r2SCAN+rVV10 run on Nb3B4 [Immm, no. 71] finished: elongation of the Wulff shape = 1.03, flatness of the minimum-surface-energy crystal shape = 1, Wulff area fraction of the main facet family = 45 %, average surface energy γ_avg of the Wulff particle = 3.28 J/m2, energy of formation for a particle 5 nanometres in size = -0.582 eV atom⁻¹, Wulff crystal sphericity = 0.94
the study of a defect (r2SCAN+rVV10, against HSE06's band edges, with one trapped carrier's self-interaction removed) run on Te7O6F30 [R-3, no. 148], As_{Te} defect finished: defect formation energy at mid-gap under the most favorable growth conditions = 1.63 eV
r2SCAN, against HSE06's band edges run on post-perovskite MgGeO3, F_{i} defect finished: defect donor level below the conduction band edge = 1.73 eV, acceptor energy level E_A measured from the top of the valence band = 3.00 eV, deepest defect transition level, from the nearer of the VBM and CBM = 1.73 eV
DFT-r2SCAN run on KCu4Se2 [R-3m, no. 166] finished: mean atomic volume = 18.4 Å3/atom